First-principles data

Calculations on Sc8Te (P-62m) with r²SCAN yield a S11 + S12 at 0 K of 7.79 1/TPa, a S13 at 0 K of -2.16 1/TPa and a S33 at 0 K of 9.96 1/TPa.

With r2SCAN+SOC, we obtain for BaWN3 (C2/m) (remark: The undoped crystal's own electrons and holes change the coefficient by 10 μV/K or more up to 10¹⁸ per cm³ at 900 K, and the second set's often at heavier doping and lower temperature too. Those values hang on the gap, and on giving electrons and holes the same relaxation time. r2SCAN usually makes a gap too narrow. HSE06 gives these bands a gap of 2.02 eV) an intrinsic S at 900 K of 50 μV/K.

Calculations on Mn₃WO₆ (R3̄, #148) (at 300 K) with r2SCAN+U yield a median mean free path of heat-carrying phonons of 16 nm, a thermal-conductivity-weighted median phonon group velocity of 2.6 km/s and a median relaxation time of heat-carrying phonons of 4.9 ps.

With r²SCAN, we obtain for CaGa4O7 (C2/c) (at 600 K) a frequency ω at which the normalized cumulative κ_L reaches 50% of 61 cm^-1 and a frequency ω at which the normalized cumulative κ_L reaches 90% of 200 cm^-1.

With r²SCAN, we obtain for Cd₃ZnO₄ (P4̄3m, #215) (at 300 K) a frequency ω at which the normalized cumulative κ_L of 100 nm grains reaches 50% of 63 cm^-1 and a frequency ω at which the normalized cumulative κ_L of 100 nm grains reaches 90% of 132 cm^-1.

With r2SCAN+SOC, we obtain for TmRh3C (Pm-3m) (remark: The undoped crystal's own electrons and holes change the coefficient by 10 μV/K or more up to 10²⁰ per cm³ at 300 K, up to 10²¹ at 600 K and up to 10²¹ at 900 K, and the second set's often at heavier doping and lower temperature too. Those values, of which some even have their sign reversed, hang on the overlap, and on giving electrons and holes the same relaxation time. r2SCAN can close a real gap. In the DFT code and without spin-orbit coupling, HSE06 gives these bands no gap) an undoped electrical conductivity over relaxation time at 300 K of 61 ×10¹⁸ per Ω m s, an undoped electrical conductivity over relaxation time at 600 K of 64 ×10¹⁸ per Ω m s and an undoped electrical conductivity over relaxation time at 900 K of 72 ×10¹⁸ per Ω m s.

With r2SCAN+SOC, we obtain for hole transport in YInF₆ (Fm3̄m, #225) a maximum power factor divided by relaxation time at 300 K of 32 ×10¹⁰ W/(m K² s), a maximum power factor divided by relaxation time at 600 K of 42 ×10¹⁰ W/(m K² s) and a maximum power factor divided by relaxation time at 900 K of 46 ×10¹⁰ W/(m K² s).

Calculations on CeH₂CP₂O₆ (C2/m, #12) with r2SCAN+U yield an rms displacement of C along the a axis at 298 K of 0.113 Å, a C rms displacement from equilibrium along b, ⟨u_b²⟩^(1/2), at 298 K of 0.077 Å, a square root of the c-axis mean-square displacement (MSD) of C at 298 K of 0.090 Å, an rms displacement of P along the a axis at 298 K of 0.091 Å, a P rms displacement from equilibrium along b, ⟨u_b²⟩^(1/2), at 298 K of 0.072 Å and a square root of the c-axis mean-square displacement (MSD) of P at 298 K of 0.080 Å.

With r²SCAN, we obtain for Nd₃MnAlS₇ (P6₃, #173) a square root of the c-axis mean-square displacement (MSD) of Nd at 298 K of 0.097 Å, a square root of the mean-square displacement (MSD) of Nd along an axis normal to c at 298 K of 0.088 Å, a square root of the c-axis mean-square displacement (MSD) of Mn at 298 K of 0.097 Å, a square root of the mean-square displacement (MSD) of Mn along an axis normal to c at 298 K of 0.102 Å, a square root of the c-axis mean-square displacement (MSD) of Al at 298 K of 0.079 Å and a square root of the mean-square displacement (MSD) of Al along an axis normal to c at 298 K of 0.094 Å.

With HSE06+SOC, we obtain for hole transport in LaY₂N₃ (C2/m, #12) a Seebeck coefficient α for a doping density of 1e+18/cm³ at 600 K of 692 μV/K, a Seebeck coefficient α for a doping density of 1e+19/cm³ at 600 K of 495 μV/K, a Seebeck coefficient α for a doping density of 1e+20/cm³ at 600 K of 306 μV/K and a Seebeck coefficient α for a doping density of 1e+21/cm³ at 600 K of 145 μV/K.

With r²SCAN, we obtain for Nb5B6 (Cmmm) (at 300 K) (remark: metallic, and in good metals electrons carry most of the heat; the lattice part leaves out scattering by electrons, so may be too high) a κ_e (Wiedemann–Franz, 300 K) of 59 W/m·K, a phonon thermal conductivity along the a axis of 120 W/m·K, a κ_ph ∥ b of 70 W/m·K and a lattice thermal conductivity along [001] of 130 W/m·K.

Calculations on BaCo₃O₆ (C2/m, #12) (at 600 K) with r2SCAN+U yield a cubic anharmonicity of the forces at classical thermal amplitudes as a percentage of the harmonic term of 19, a percentage contribution of four-phonon processes to the scattering of heat-carrying phonons of 8 and a coherence contribution to lattice thermal conductivity in percent of 6.

Calculations on GeSiSe₃ (C2/m, #12) (at 600 K) with r2SCAN+rVV10 yield a phonon thermal conductivity along the a axis of 1.6 W/m·K, a κ_ph ∥ b of 4.6 W/m·K and a lattice thermal conductivity along [001] of 0.42 W/m·K.

With r²SCAN, we obtain for scheelite-type YAsO₄ a phonon contribution to the Helmholtz free energy (T = 50 K) of 75 meV atom⁻¹, a phonon contribution to the Helmholtz free energy (T = 100 K) of 74 meV atom⁻¹, a phonon contribution to the Helmholtz free energy (T = 200 K) of 67 meV atom⁻¹, a phonon contribution to the Helmholtz free energy (T = 298 K) of 52 meV atom⁻¹, a phonon contribution to the Helmholtz free energy (T = 600 K) of -26 meV atom⁻¹ and a phonon contribution to the Helmholtz free energy (T = 1000 K) of -184 meV atom⁻¹.

Calculations on SrLa₂Cr₂O₇ (I4/mmm, #139) with r2SCAN+U (remark: has imaginary modes) yield a most negative phonon frequency of -36 cm^-1, a high-frequency edge of the phonon DOS of 780 cm^-1 and a highest zone-centre LO frequency of 752 cm^-1.

Calculations on SrZnAsF (P4/nmm, #129) with HSE06+SOC yield an intrinsic S at 900 K of -256 μV/K.